Computed values

gas-phase dissociative electron attachment e⁻ + MoMe(CO)2 → Mo(CO)2 + CH3⁻ | PBE0-D3(BJ)//ωB97X-D3(BJ) (remark: not checked against measurements; a ground state's spin is unsure) | thermochemical threshold at 0 K: 2.60 eV